With r2SCAN meta-GGA, we obtain for N-site P (P_N) in β-Si3N4 (N site, CN = 3 (Si), d_avg = 1.74 Å, M = 1 μB (q = -1), 0 μB (q = -2), metastable at q = -1) (remark: one charge is never the lowest (negative U)) a mass-weighted lattice relaxation ΔQ between the -1 and -2 charge states of 2.05 amu^½ Å and a largest atom displacement on changing charge state, -1/-2 of 0.33 Å.
Calculations on an Ir interstitial defect (Ir_i) in hexagonal GaN (spin-polarized, total moment 0 μB at charge state +3 and 1 μB at charge state +2, not the lowest-energy structure but a metastable one at charge state +2) with DD-r2SCAN (remark: one charge is never the lowest (negative U)) yield a mass-weighted lattice relaxation ΔQ between the +3 and +2 charge states of 3.05 amu^½ Å and a largest atom displacement on changing charge state, +3/+2 of 0.24 Å.
Calculations on interstitial H near Si3N4 on polar Al0.25Ga0.75N faces (Si3N4 on N-face Al0.25Ga0.75N(000-1), interface 2, 5.8 Å deep in the Al0.25Ga0.75N, 1 N neighbours for q = +1, 3 Al for q = -1) with HSE06 hybrid DFT (remark: one site in one model; its depth differs with its charge; this method missed its lab check; includes rebonding) yield a 1D configuration coordinate offset ΔQ, charge states +1/-1 of 6.0 amu^½ Å.
With HSE06 hybrid DFT, we obtain for a H–O defect pair (H_i–O_i) in low quartz (SiO2) (spin-polarized, total moment 1 μB at charge state 0 and 0 μB at charge state -1, not the lowest-energy structure but a metastable one at charge state -1) a mass-weighted lattice relaxation ΔQ between the 0 and -1 charge states of 3.21 amu^½ Å and a largest atom displacement on changing charge state, 0/-1 of 0.55 Å.
With r2SCAN meta-GGA, we obtain for Si-site Ni (Ni_Si) in 4H-SiC (hexagonal Si site, spin moment 3 μB in charge state -1 and 2 μB in charge state -2) a mass-weighted lattice relaxation ΔQ between the -1 and -2 charge states of 0.67 amu^½ Å and a largest atom displacement on changing charge state, -1/-2 of 0.07 Å.
Calculations on Ga-site Ru (Ru_Ga) in zincblende GaP (overall spin moment 0 μB when the defect charge is +1, 1 μB when it is 0) with HISS yield a mass-weighted lattice relaxation ΔQ between the +1 and 0 charge states of 2.06 amu^½ Å and a largest atom displacement on changing charge state, +1/0 of 0.15 Å.
Calculations on O-site P (P_O) in sapphire (Al2O3) (spin-polarized, total moment 1 μB at charge state +2 and 0 μB at charge state +1, not the lowest-energy structure but a metastable one at charge state +1) with r2SCAN meta-GGA (remark: one charge is never the lowest (negative U)) yield a mass-weighted lattice relaxation ΔQ between the +2 and +1 charge states of 2.27 amu^½ Å and a largest atom displacement on changing charge state, +2/+1 of 0.24 Å.
Calculations on Ga on a lattice site (Ga_C) in cubic diamond (C) (overall spin moment 1 μB when the defect charge is 0, 0 μB when it is -1) with HSE06 hybrid DFT yield a mass-weighted lattice relaxation ΔQ between the 0 and -1 charge states of 0.52 amu^½ Å and a largest atom displacement on changing charge state, 0/-1 of 0.05 Å.